Calculated properties

orthorhombic Rb<sub>2</sub>AgSb in Cmcm, no. 63, +0.8% biaxial strain in the (100) plane / GGA-PBEsol / maximum first-shell Ag–neighbour separation r<sub>max</sub>: 2.679 Å / out-of-plane strain normal to (100): -0.341 %
orthorhombic MoAg in Cmmm, no. 65 / GGA-PBEsol / maximum first-shell Ag–neighbour separation r<sub>max</sub>: 3.412 Å